First-principles data

formula; space group; system; theory; result; expt.
MoMn2MgO6; P-1, No. 2; -; r²SCAN+U; "largest atomic moment 4.08 μB; magnetisation 0.00 T; lead of parallel spins over the best other order -7 meV per magnetic atom"; -
HgTa2Hf2Si; F222, No. 22; (001)-oriented surface; r2SCAN; work function 4.4 eV; -
Mn(NH2)2; P42/nmc; -; r²SCAN+rVV10; "density 2.40 g/cm³; energy above competing phases 42 meV/atom; cohesive energy 3.59 eV/atom"; -
Pt2Ni13; P-1, No. 2; -; r2SCAN; "density 10.90 g/cm³; energy above competing phases 91 meV/atom; cohesive energy 4.75 eV/atom; states at Fermi level 0.94 per eV per atom"; -
WC-type tantalum(III) nitride; -; -; r2SCAN; "shear modulus 258 GPa; Young's modulus 624 GPa"; TaN (hexagonal): Young's modulus 590 GPa
CoTi2Te5; P3m1; -; r²SCAN+rVV10; energy of formation -0.6 eV per atom; -
Al4Be15O21; P31m, No. 157; -; G0W0@r²SCAN, before the exciton; theoretical band gap by G0W0, before the exciton 9.04 eV; -
Li4SeO5; C2/c, No. 15; -; HSE06; "theoretical least direct gap 4.93 eV; theoretical band gap with spin-orbit coupling 4.81 eV"; -
CoBrCl; I2_12_12_1, No. 24; -; r²SCAN+U; "density 3.36 g/cm³; energy above competing phases 36 meV/atom"; -
Sn2AuSiAs3; P1, No. 1; -; r²SCAN+rVV10; volume 23 Å³ per atom; -
HgGeSb2; I-42d, No. 122; -; the relaxation of a second structure type (r²SCAN); "theoretical change of the functional's gap to the α-NaFeO2-type form 0.00 eV; change of volume to the α-NaFeO2-type form -19.5 %"; -
P2O3F4; C2/c; -; r2SCAN; energy of formation -2.5 eV per atom; -
Rb3Y2As3O12; C2/c, No. 15; -; an optimally tuned hybrid (PBE-based); "tuned share of exact exchange at short range 31.0 %; spread of the Wannier function that it's tuned on 1.76 Å²"; -
ZnCo3; Fm-3m, No. 225; (110)-oriented surface; r2SCAN; work function 4.7 eV; -
Cu4MgLa; F-43m, No. 216; (100)-oriented surface; r2SCAN; work function 3.6 eV; -
Hf3B; Pmn21; -; r2SCAN; volume 18 Å³ per atom; -